Calculated properties

## FeRhMnHf (#216)
PBEsol+DMFT results
maximum long-time d-shell magnetic moment in the paramagnetic phase: 3.677 μB
largest instantaneous d-shell magnetic moment: 3.820 μB

## Hf2VSeS5 (#8), 3 GPa
PBEsol+DMFT results
maximum long-time d-shell magnetic moment in the paramagnetic phase: 1.125 μB
largest instantaneous d-shell magnetic moment: 1.977 μB
quasiparticle mass enhancement factor m*/mb: 1.993